With PBE0-D3(BJ)/SMD//B3LYP-D4, we obtain for the rupture of the Si–N linkage upon H$_{2}$F$_{3}$⁻ attack on Si(NH$_{2}$)$_{3}$–N(SiH$_{3}$)$_{2}$ (a molecular model of silicon nitride) in aqueous media (3 further explicit waters, etchant at 1 mol/L, associative path) (remark: this method missed its lab check; in ωB97M-V/SMD it lies below a neighboring minimum, so is no barrier from that side) a Gibbs energy of the second transition state relative to the separated reactants (H transfer, 25 °C) of 3.3 kJ/mol. With HSE06 (relaxed in HSE06) + transition-state theory with r2SCAN prefactors, we obtain for single hydrogen atom at an oxygen vacancy site in a-InGaZnO$_{4}$ (mean over sites) (remark: a learned potential made the glass; not checked against measurements; in r2SCAN it would probably ionise first at some sites) a log10 of the lowest-barrier hop's rate per second (charge +1, from H on metal to a hydroxyl, at 100 °C) of -3.5, a log10 of the lowest-barrier hop's rate per second (charge +1, from H on metal to a hydroxyl, at 250 °C) of 1.2 and a log10 of the lowest-barrier hop's rate per second (charge +1, from H on metal to a hydroxyl, at 400 °C) of 3.9. Calculations on an unsupported ($\bar{1}$11) nanosheet comprising 5 cationic layers of m-ZrO$_{2}$ (P21/c) (with 3 H2O taken up on each face per 44 Å² cell) with r2SCAN+rVV10 (remark: not checked against measurements; sensitive to the arrangement of H; the k-mesh can miss a band edge) yield an electron affinity (from the bulk band edge, mean of both faces) of 2.07 eV. With PBE0-D3(BJ)//ωB97X-D3(BJ), we obtain for the gas-phase dissociation Ir(allyl)(CO)3 → Ir(CO)3 + allyl (remark: not checked against measurements) a bond dissociation energy at 0 K of 2.79 eV.